DFT results

| crystal | case | functional | vertical displacement of NH at 4.46 fs [angstrom] | vertical displacement of NH at 9.73 fs [angstrom] | vertical displacement of NH at 16.45 fs [angstrom] | vertical displacement of NH at 24.87 fs [angstrom] | vertical displacement of NH at 35.13 fs [angstrom] | vertical displacement of NH at 47.59 fs [angstrom] |
|---|---|---|---|---|---|---|---|---|
| β-Si3N4(0001) with 6.0 F and 6.0 NH per nm² | recoil ejection of NH from the surface, 12.06 eV of recoil energy imparted along the outward normal to the entire NH moiety, attached via 2 N–Si bonds with its N lying 1.32 Å beneath the topmost atom, 1.50 nm² simulation cell, 0 K, single run | r2SCAN molecular dynamics | 0.54 | 1.06 | 1.57 | 2.06 | 2.55 | 3.02 |